At the dielectric-dependent range-separated hybrid r²SCAN level, the adsorbed O atom on suspended monolayer SnS with the puckered, black-phosphorus-like structure (remark: one charge is never the lowest in HSE06 (negative U); an unsure charge correction; a charge is only barely stable; such values missed their lab check) shows a double donor level (+2/+1) above E_v of 0.48 eV, a double donor level (+2/+1) below E_c of 2.60 eV and an ε(+2/+1) − E_vac of -5.19 eV. According to rev-vdW-DF2, Sc(CH3C(O)CHC(CH2)O) adsorbed on Sc/Si-terminated ScSi(010) (axes c < a < b) has a net QTAIM charge on the adsorbate of -1.03 e, a ΔΦ_ads at an area of 1.16 nm² per adsorbate of 0.26 eV and a harmonic ν_max of the adsorbate of 3077 cm⁻¹. According to transition-state theory on optB88-vdW//r²SCAN+rVV10, bis(cyclopentadienyl)dihydridomolybdenum adsorbed on a full inhibitor layer of (dimethylamino)trimethylsilane (bound by SiMe3(NMe2) + H* → SiC3H9* + C2H7N; 2.8 per nm²) on amorphous SiO2 with 4.1 OH per nm² (1.45 nm² cell) (remark: not checked against measurements; one patch of a glass that a learned potential made; the slab has a lower form; with estimated vibrations) has an Arrhenius parameter E_a of molecular desorption at 250 °C of 0.68 eV, a log10 of the rate coefficient for molecular desorption in s⁻¹ at 150 °C of 8.9, a log10 of the rate coefficient for molecular desorption in s⁻¹ at 250 °C of 10.5 and a log10 of the rate coefficient for molecular desorption in s⁻¹ at 350 °C of 11.5. According to HSE06 + Boltzmann transport with a constant mean free path, Ca3Rh8B6 in Fmmm (r2SCAN structure, axes a < b < c) (remark: not checked against measurements) has a three-axis average of the transverse orbital MR at a field-mean free path product of 100 T nm of 2.0 %, a three-axis average of the transverse orbital MR at a field-mean free path product of 1000 T nm of 59 %, a longitudinal orbital MR ratio [ρ(B) − ρ(0)]/ρ(0) at Bℓ = 100 T nm, three-axis mean of 0.35 % and a longitudinal orbital MR ratio [ρ(B) − ρ(0)]/ρ(0) at Bℓ = 1000 T nm, three-axis mean of 6.9 %.